DFT-r2SCAN run on ScMg2 (Cmcm) finished: volume per atom = 23.4 Å^3/atom